Calculated properties

* delafossite CuInO2 (space group R-3m): AFQMC cohesive energy 4.322 eV/atom